DFT results

formula & space group & case & functional & remark & result \\
\hline
two-atom system of uncharged P and Rb in free space & - & lowest state found, V(r)/(Z_1Z_2e²/4πε_0r) & scalar-relativistic r2SCAN & not checked against measurements & Coulomb screening factor for atoms 1.1 Å apart 0.0109; Coulomb screening factor for atoms 1.2 Å apart 0.00787; Coulomb screening factor for atoms 1.3 Å apart 0.00564; Coulomb screening factor for atoms 1.4 Å apart 0.00402; Coulomb screening factor for atoms 1.5 Å apart 0.00286; Coulomb screening factor for atoms 1.6 Å apart 0.00204 \\
α-AlF3(01-12), six-coordinated site & - & ligand transfer F* + Hhfac → hfac* + HF, which hands hfac to a top Al atom (originally bonded to 6 F), in-plane supercell area: 1.92 nm2 & RPBE//r2SCAN+rVV10 & not checked against measurements & adsorption energy before reaction (negative if bound) -0.32 eV; net reaction energy including product desorption, relative to the separated reactants 0.16 eV; reaction energy before product desorption, relative to the separated reactants -0.25 eV; desorption energy of the volatile product 0.41 eV; energy of reaction from isolated reactants to desorbed products, with the surface in its most stable structure found 0.38 eV \\
the reaction Mo(OH)* → Mo* + OH* on Mo/N-terminated β-Mo2N(001) & - & - & RPBE//rev-vdW-DF2 & - & E_a from the adsorbed reactant 1.17 eV \\
amorphous InGaZnO4 of low density (4.75 g/cm³) & - & In atom (bonded to 5 O; 2.64 Å from the defect) at interstitial H (charge +1; as a hydroxyl; nearest metals Zn at 2.3 Å, Zn at 2.4 Å, In at 2.6 Å, Zn at 2.7 Å and Ga at 2.9 Å) & r²SCAN & such values missed their lab check, which had only other elements; a learned potential made the glass & ¹¹⁵In quadrupolar coupling constant C_Q 268 MHz; electric-field-gradient (EFG) asymmetry η 0.30 \\
O vacancy with 2 of its neighboring O swapped for 2 N, near the a-HfO2/a-InGa3Zn2O8 interface & - & z = 0.7 Å into amorphous InGa3Zn2O8, with z = 0 at interface 1 & HSE & one site in one model; this method missed its lab check & isotropic 69Ga hyperfine splitting constant of the atom bearing the most spin density, in the -1 charge state 665.0 MHz \\
two-atom system of uncharged Ca and Ga in free space & - & collision: head-on, energy: CM frame, electronic state: lowest found & scalar-relativistic ωB97M-V & not checked against measurements & minimum internuclear distance at a collision energy of 1 eV 2.288 angstrom; minimum internuclear distance at a collision energy of 3 eV 1.989 angstrom; minimum internuclear distance at a collision energy of 10 eV 1.625 angstrom; minimum internuclear distance at a collision energy of 30 eV 1.304 angstrom; minimum internuclear distance at a collision energy of 100 eV 0.998 angstrom; minimum internuclear distance at a collision energy of 300 eV 0.737 angstrom \\
polar orthorhombic (Pca21) HfO2 with Ba on 6.25% of the cation sites and compensating vacancies on 3.12% of the O sites & - & (001) film at +2% biaxial strain, one quasi-random Hf30Ba2O62 cell, single domain, axis 1 the long one and 3 along the polarization as counted from fluorite & LDA & not checked against measurements & d33,f (clamped film, out-of-plane) -6.70 pm/V \\
the gas-phase dissociation ZnMe(nBu) → ZnMe + nBu & - & - & B2GP-PLYP-D3(BJ)//ωB97X-D3(BJ) & not checked against measurements & BDE(0 K) 2.88 eV \\
polar orthorhombic (Pca21) Hf0.5Zr0.5O2 with Co on 3.12% of the cation sites and compensating vacancies on 1.56% of the O sites & - & stress-free, one quasi-random Zr16Hf15CoO63 cell, uniform polarization reversal with the polar and spacer layers swapping roles & LDA & not checked against measurements & energy barrier for polarization reversal 53.4 meV per formula unit; reaction energy of polarization switching, E_final − E_initial, without dopant rearrangement 20.9 meV per formula unit; spontaneous polarization P_s (half the switched charge along c) 53.5 μC cm⁻² \\
single Ni adatom on a pseudomorphic Ni overlayer one atomic layer thick on Ru(0001) & - & - & GGA-PBEsol & the added element's arrangement is assumed & energy of the hcp hollow relative to the fcc hollow -0.292 eV \\
gas-phase ion-pair formation e⁻ + ZnCpEt → ZnCp⁻ + C2H5⁺ + e⁻ & - & - & B2GP-PLYP-D3(BJ)//ωB97X-D3(BJ) & not checked against measurements & 0 K thermochemical threshold energy 8.96 eV \\
F on Se's site in free-standing monolayer 1T-SnSe2 & - & - & HSE & such sites, shapes and spins missed their lab check & total spin moment, charge state +1 0.0 μB; nearest-neighbour F–Sn distance in charge state +1 2.24 angstrom; q_Bader(F), charge state +1 -0.81 e; total spin moment, charge state -1 0.0 μB; nearest-neighbour F–Sn distance in charge state -1 2.25 angstrom; q_Bader(F), charge state -1 -0.82 e \\
freestanding (100)-oriented nonpolar Pbcn Hf0.5Zr0.5O2 thin film with a thickness of 8 cation layers & - & hkl relative to a 4.9 Å × 5.7 Å × 5.2 Å cell, alternating Hf and Zr cation planes, unpassivated & r2SCAN+rVV10 & not checked against measurements & mean cation q_Bader (cation layer 1 from the surface, two-face average) 2.56 e; mean cation q_Bader (cation layer 2 from the surface, two-face average) 2.68 e; mean cation q_Bader (cation layer 3 from the surface, two-face average) 2.68 e; mean cation q_Bader (cation layer 4 from the surface, two-face average) 2.68 e \\
Sr-Zr co-doped wurtzite GaN with 12.5% Sr and 12.5% Zr on the cation sites & - & fully relaxed, single Ga36Sr6Zr6N48 SQS & HSE & not checked against measurements & ε_11^S (static, ⊥ c) 11.44; ε_33^S (static) 13.14 \\
amorphous HfO2 with 6.7 OH per nm² & - & O atom (bonded to Mo, and to Hf of the surface) of intact adsorbed MoO2Cl2, coverage 0.84 per nm² & HSE06 ΔSCF on r2SCAN+rVV10 geometries & its lab check passed, but had no case like this; one small patch, and a learned potential made the glass & E_B(O 1s) (adsorbate-free surface E_vac = 0, calibrated to one experimental line) 535.61 eV; O 1s CLS relative to the substrate component 1.26 eV \\
NiRhAs & P4/nmm & r2SCAN-relaxed structure & LAK + Boltzmann transport with a constant mean free path & the same calculation in r2SCAN missed its lab check & apparent carrier concentration from the magnitude of the mean Hall coefficient at 295 K 2.34 ×10²² cm⁻³; Hall mobility at 295 K normalized to a 1 nm mean free path 0.907 cm² V⁻¹ s⁻¹ \\
reaction of HCl with Si(OH)2(GeH3)2 in water to give SiCl(OH)2(GeH3) and GeH4 & - & pure water as a continuum only, non-dissociated solutes at 1 mol/L & ωB97M-V/SMD//B3LYP-D4 & checked against only a few measurements & ΔG_rxn at 25 °C -105.6 kJ mol⁻¹; electronic reaction energy -103.5 kJ mol⁻¹ \\
low-density amorphous SiO2 network & - & one H2 molecule & r2SCAN+rVV10 & not checked against measurements; the glass is a bond-switching model; in some cells the top is approximate, as no saddle converged, or one of the path's saddles is unconfirmed, so the barrier may be too low & activation energy for permeation, from the gas phase to the top of the easiest path through the glass (median of 5 cells) -0.05 eV; activation energy for permeation with ZPE correction (peak of the most favourable route through the glass, measured from the free gas, median across 5 cells) 0.00 eV; median diffusion barrier over 5 cells (highest point on the lowest-barrier path through the glass, relative to the lowest-energy site) 0.07 eV; zero-point-corrected migration barrier (maximum along the most favorable pathway through the glass, referenced to the deepest site, median of 5 simulation cells) 0.07 eV \\
Si(001) 2×1 surface without co-adsorbates & - & reaction PH2* → PH* + H* (decomposition of an adsorbed fragment; the group's H moves to a surface Si atom that is two bonds from its site, and its P atom bonds to a surface Si atom that is two bonds from its site) at the two atoms of one dimer (Si-PH2 and Si-H), 2.36 nm² simulation cell & transition-state theory on rev-vdW-DF2//r2SCAN+rVV10 & r2SCAN+rVV10 missed its lab check on barriers; a bare dimer is flat rather than buckled in some state; a spin crossing wasn't calculated & log10 of k in 1/s for the activated step at a temperature of 400 °C 4.4; log10 of k in 1/s for the activated step at a temperature of 600 °C 6.3; log10 of k in 1/s for the activated step at a temperature of 800 °C 7.5; log10 of k in 1/s for the activated step at a temperature of 1000 °C 8.4 \\
diffusion of the Si self-interstitial along the (101) twin boundary in MnP-type NiSi & - & - & RPBE & not checked against measurements; the defect's lowest form includes an antisite, and might come apart & energy change on moving the defect from bulk NiSi to the boundary (negative if energetically favourable) -2.63 eV \\
Cu segregant at the N-terminated Ru(0001)/TiN(111) coincidence interface & - & one solute per 1.01 nm² of interface, lattice-matched at 16:13 surface cells with a 13.9° twist, mismatch strain of 0.3% and 0.3% taken up by TiN & r²SCAN & this method missed its lab check; an idealized interface, with no sites tried inside the TiN & Rice-Wang ΔW_sep per solute, solute retained on the cleaved Ru surface (< 0 embrittling) -0.02 eV; Δ(2γ_int), solute on the Ru fracture surface 0.00 J m⁻² \\
interstitial H in amorphous In-Ga-Zn oxide (In:Ga:Zn = 5:1:6) & - & mean over sites, Fermi level at the conduction band minimum, against ½H2 & HSE06 (relaxed in HSE06) & a learned potential made the glass; not checked against measurements; some of its traps are shallow in r2SCAN, and may ionise in a larger cell & formation energy at charge -1 0.64 eV \\
AlN & - & vacancy-assisted diffusion of substitutional magnesium on aluminum sites, path: the lowest for long-range travel within one plane, charge -4 & HSE & the pair may not be bound; a rival form or path lies close; not checked against measurements & lowest eigenvalue of the saddle-point elastic dipole tensor relative to the orientation-averaged ground state (positive for lattice expansion) -12.6 eV; middle principal value of the elastic dipole difference between the transition state and the orientational average of the ground state, positive for expansion -0.8 eV; max. principal value of the migration dipole tensor, transition state minus orientational average of the ground state (> 0 for expansion) 4.2 eV \\
the aqueous equilibrium [Zn(H2O)6]²⁺ + C4H5NO4²⁻ ⇌ [Zn(C4H5NO4)(H2O)3] + 3 H2O & - & ligand, in any protonation state: L-aspartate & DLPNO-CCSD(T)/CBS//B3LYP-D4 plus ωB97M-V/SMD solvation with no outer waters & the same calculation in ωB97M-V/SMD missed its lab check; the method's mean absolute error on like measurements is 9.5 log units & log10 of the association constant at 25 °C 20.7 \\